Simulation summary

HfZrN2O (Cm)
functional: mBJ
computed E_gap: 2.65 eV

3C-silicon carbide (F-43m)
functional: PBE+D3(BJ)
computed E_gap: 1.36 eV
expt.: band gap 2.2 eV (β (cubic, diamond-type))

Ruddlesden–Popper Sr3V2O7 (I4/mmm), N substituting for O (site 3 of 3), 14.3% N
functional: LDA
remark: doubtful: the average over energy may be far from the value at the Fermi level itself, and can even change the other way
D(E) averaged from about 0.4 eV below to about 0.4 eV above EF: 0.233 states/eV per atom

tantalum monoboride, film with its surfaces parallel to the (110) planes, about 11 Å thick
functional: LDA
computed E_gap: 0.00 eV

Mg2TiSn3O10 (Cm)
functional: PBEsol
remark: doubtful
hole conductivity effective mass (directional harmonic mean): 2.857 m_0

YTi2Ga4 (I4/mmm)
functional: LDA
D(E) averaged from about 0.4 eV below to about 0.4 eV above EF: 0.781 states/eV per atom

MnBiSe2I (C2/m)
functional: PBEsol
avg. distance from Bi to its 5 NNs: 2.925 angstrom

PbSnI6 (R3), 2D form, 1 layer
functional: rev-vdW-DF2
cleaving energy: 0.21 J/m^2

ordered Zn0.5Cd0.5O(110) surface (P4/mmm), 9.2 Å film
functional: PBEsol+D4
D(E) averaged from about 0.2 eV below to about 0.2 eV above EF: 0.042 states/eV per atom

delta-WN (P-6m2), (11-20) surface, 8.5 Å film
functional: PBE
remark: doubtful: it includes the strain energy of another functional's geometry
γ_surf: 1.60 J/m^2

dhcp cobalt(0001) surface (P63/mmc), 6.0 Å film
functional: r2SCAN
D(E) averaged from about 0.2 eV below to about 0.2 eV above EF: 1.014 states/eV per atom
spin polarisation near the Fermi level: -74.34 %
max. atomic spin moment ms: 1.917 μB

L12 PdAu3 (Pm-3m)
functional: rev-vdW-DF2
D(E) averaged from about 0.4 eV below to about 0.4 eV above EF: 0.373 states/eV per atom
ΔH_mix from the Fm-3m end members Pd and Au: -75.22 meV/atom